Calculated properties

IrAgO<sub>2</sub> [R-3m] was studied in r²SCAN+rVV10, where its magnetization M equals 0.0 Bohr magnetons per atom. Within r2SCAN, CaPdAu [Pnma] is found to have a magnetization M of 0.0 Bohr magnetons per atom.